- ZnS (No. 216), Cu_Zn at the S core of the 30° Shockley partial dislocation, Burgers vector 1/6⟨112⟩, line along ⟨110⟩, glide plane (111), core structure: glide set, unreconstructed, one defect per 15.2 Å of line: dielectric-dependent r2SCAN hybrid on r2SCAN geometries (remark: the same calculation in r2SCAN missed its lab check in Si; only the best place tried, as it's hardly bound or is repelled; includes the potential of a charged line, which depends on the cell) binding energy to the dislocation (positive if they attract, Fermi level at mid-gap, charge +1 at the core and -1 in the bulk) -0.26 eV
- near-interface V_Si under pseudomorphic Ge on the (001) face of Si, 7.5 Å from interface 1 into the Si, bonded to 4 Si atoms: HISS (remark: one site in one model; the same calculation in HSE06 missed its lab check) transition level above valence band of Ge (-1/-2) 0.17 eV
- amorphous oxide with a metal composition of In:Ga:Zn = 2:1:3, O atom (bonded to 4 Zn; 3.28 Å from the defect) at an O vacancy holding one H (charge -1; as H on metal; the missing O was bonded to 2 In and 2 Zn; nearest metals In at 2.2 Å, In at 2.3 Å, Zn at 2.4 Å, Ga at 2.9 Å and Zn at 3.0 Å): r²SCAN (remark: such values missed their lab check; a learned potential made the glass; it may ionize in a larger cell; metals trap two of the electrons, and in HSE06 such forms are almost never as stable as charge +1) quadrupole coupling C_Q of ¹⁷O -2.66 MHz, field-gradient asymmetry η 0.06
- Au (No. 225), substitutional Ca solute on the Au site at a coherent (111) twin boundary: r2SCAN (VASP) (remark: this method missed its lab check; no larger than its uncertainty) change in the fault energy per 1% of sites (estimated for a dilute random solution) -0.3 mJ/m²
- diamond(111), with one H on each top C atom, after adsorbing 2.3 H per nm², reaction 1/2 H2(g) → H(surface), 0.88 nm^2 surface supercell: rev-vdW-DF2//r2SCAN+rVV10 (remark: r2SCAN+rVV10 missed its lab check on metals; a rebuilt layer, which a real surface needn't reach) mean reaction energy (from zero up to this coverage) 1.11 eV
- NH3* dissociation to NH2* + H* on NH/Ru(10-15) with 8.9 NH species/nm², cell cross-section 1.35 nm^2: rev-vdW-DF2 N-H distance in the transition state (breaking bond) 1.77 Å, magnitude of the transition state's imaginary frequency (rigid slab) 410 cm-1, net Bader charge on the adsorbate in the transition state -0.34 e, zero-point correction to the forward barrier -0.27 eV
- Sn-doped Sr5Ti4O13 (Ruddlesden-Popper phase, 1 Ti replaced per 2 formula units), sp. gr. C2, zero external stress: HSE06 on r2SCAN+rVV10 geometries (remark: not checked against measurements) calculated band gap 3.38 eV
- Mg solute atom in the Σ7 (321)/[-111] symmetric tilt GB in face-centred cubic Ir, area per solute atom of 0.83 nm²: r²SCAN (remark: not checked against measurements) free-surface segregation energy from a substitutional site in bulk Ir (negative if bound) (solute at its most stable site on either fracture surface) -1.62 eV